Calculations on an unsupported (001) nanosheet comprising 6 cationic layers of orthorhombic Pca21-Hf₀.₅Zr₀.₅O₂ (polar axis c, Hf and Zr in alternate planes, 1×2 cell, with 2 × (OH⁻ added on the positive face and H⁺ added on the negative face), doped with 1 Ti for Hf per 53 Å² cell, dopants in the outermost cation layer at the polarization's positive face) with r2SCAN on r2SCAN+rVV10 geometries (remark: not checked against measurements) yield a ΔE_sol (host + rutile TiO₂ → doped host + monoclinic HfO₂) of -0.673 eV per Ti.